We ran r²SCAN+rVV10 on a surface Ru atom (bonded to 6 Al and 4 Ru, and to Si and Cl of the adsorbate; 0.2 Å above the adsorbate-free surface's top heavy atom) beside reacted SiHCl3 (split into Cl2Si (on Ru), H (on Ru) and Cl (on Al and Ru)) on clean RuAl(110) (coverage 1.00 per nm²) (remark: other products may be lower) and found that its shortest bond length Ru-Al is 2.56 Å, its longest bond length Ru-Al is 2.72 Å, its shortest bond length Ru-Ru is 2.94 Å, its longest bond length Ru-Ru is 3.13 Å, its bond length Ru-Si (to the adsorbate) is 2.39 Å and its bond length Ru-Cl (to the adsorbate) is 2.47 Å.